{"compound": "silicon", "system": "substitutional gold impurity next to vanadium at an interstitial site, charge +2, spin 1, about C2v symmetry, nucleus: Si with 4 Si at 2.35 to 2.41 Å and 1 V at 2.75 Å, 2.75 Å from the atom with the most spin", "method": "HSE06", "remark": "the isotropic part lacks core polarization", "A_iso(²⁹Si) [MHz]": 0.30, "silicon-29 dipolar hyperfine coupling constant (A∥ − A_iso)/2 [MHz]": -4.58}
{"compound": "4H-silicon carbide", "system": "gallium-titanium pair (Ga(Si)–Ti(Si)), 4H polytype, charge 0, spin 1/2, on the hexagonal site of Si and the quasi-cubic site of Si, about Cs symmetry, nucleus: Si with 4 C at 1.88 to 1.90 Å, 1.88 Å from the atom with the most spin, mean of 2 alike", "method": "PBEsol on HSE06 geometries", "remark": "probably depends on the cell's size; rough, as it's sensitive to the k-mesh; the isotropic part lacks core polarization", "A_iso(²⁹Si) [MHz]": 7.79, "silicon-29 dipolar hyperfine coupling constant (A∥ − A_iso)/2 [MHz]": -1.87}
{"compound": "β-silicon nitride", "system": "vanadium dopant on a silicon site, charge -2, spin 3/2, about Cs symmetry, nucleus: Si with 4 N at 1.66 to 1.75 Å, 3.18 Å from the atom with the most spin, mean of 2 alike", "method": "PBEsol on HSE06 geometries", "remark": "the isotropic part lacks core polarization", "A_iso(²⁹Si) [MHz]": -18.9, "silicon-29 dipolar hyperfine coupling constant (A∥ − A_iso)/2 [MHz]": -0.64}
{"compound": "zinc-blende SiGe", "system": "nickel dopant on a silicon site, an ordered alloy, charge -2, spin 1, about C3v symmetry, nucleus: Si with 4 Ge at 2.38 to 2.41 Å, 4.02 Å from the atom with the most spin, mean of 3 alike", "method": "DD-PBE0 on HSE06 geometries", "remark": "rough, as it's sensitive to the k-mesh; the isotropic part lacks core polarization", "A_iso(²⁹Si) [MHz]": 4.04, "silicon-29 dipolar hyperfine coupling constant (A∥ − A_iso)/2 [MHz]": 0.15}